Computed values

TASK run on H interstitial near the GeO2–Ge(001) interface, 0.3 Å inside a-GeO2 from interface 2, O coordination number 1 (q = +1) and 1 (q = -1) (remark: one site in one model; a metastable level in HSE06; the H stays a proton, with its electrons on the stack's own atoms; the same calculation in HSE06 missed its lab check) finished: transition level above valence band of Ge (+1/0) = 0.65 eV
r2SCAN run on interstitial O near the interface of amorphous HfO2 on amorphous InGaZn4O7, 5.1 Å into the amorphous InGaZn4O7 from interface 2, bonded to 2 Ga + 2 Zn at charge 0, bonded to 2 Ga + 2 Zn at charge -2 (remark: one site in one model; a metastable level in HSE06; the glass itself may hold the carrier; the defect moves or rebonds away from this site; the same calculation in HSE06 missed its lab check) finished: transition level above valence band of amorphous InGaZn4O7 (0/-1) = 0.85 eV, transition level above valence band of amorphous InGaZn4O7 (-1/-2) = 0.60 eV